At the r²SCAN level, an In atom (bonded to 6 O; 3.89 Å from the defect) at an O vacancy holding one H (charge -1; as H on metal; the missing O was bonded to 2 In and 2 Zn; nearest metals Zn at 1.8 Å, In at 1.8 Å, Zn at 2.3 Å, In at 2.3 Å and Zn at 3.3 Å) in amorphous indium-zinc oxide (2:1 In:Zn) (remark: not checked against measurements; a learned potential made the glass; the structure isn't a minimum in HSE06; it may ionize in a larger cell; metals trap two of the electrons, and in HSE06 such forms are almost never as stable as charge +1; without the cell's charged background, about 0.2 eV higher per unit of positive charge; with the core hole its sign may differ) shows an initial-state In 1s binding energy relative to the average for indium in the defect-free film of -0.10 eV and an initial-state indium 1s core-electron binding energy minus that of the same atom without the defect of 0.03 eV.
According to r²SCAN, an In atom (bonded to 4 O; 3.63 Å from the defect) at an O vacancy (charge 0; the missing O was bonded to 3 In; nearest metals In at 1.8 Å, In at 1.9 Å, In at 2.2 Å, Zn at 3.4 Å and Zn at 3.5 Å) in amorphous In-Zn oxide (In:Zn = 5:1) (remark: not checked against measurements; a learned potential made the glass; it may ionize in a larger cell; includes a lasting rearrangement of the glass; with the core hole its sign may differ) has an initial-state In 1s binding energy relative to the average for indium in the defect-free film of 0.35 eV and an initial-state indium 1s core-electron binding energy minus that of the same atom without the defect of -0.01 eV.